* the gas-phase protolysis WHBr4 + H2 → WH2Br3 + HBr: ωB97X-D3(BJ) W-H distance (new bond in the first product) 1.66 Å, W-H Mayer bond order (new bond in the first product) 0.92, Hirshfeld charge on the W in the first product 0.35 e, H-Br distance (new bond in the second product) 1.42 Å, H-Br Mayer bond order (new bond in the second product) 0.99
* exchange reaction WH2(O)F2(g) + BH3(g) → WH3(O)F(g) + BH2F(g): ωB97X-D3(BJ) W-H distance (new bond in the first product) 1.69 Å, W-H Mayer bond order (new bond in the first product) 0.96, Hirshfeld charge on the W in the first product 0.67 e, B-F distance (new bond in the second product) 1.32 Å, B-F Mayer bond order (new bond in the second product) 1.21, Hirshfeld charge on the B in the second product 0.26 e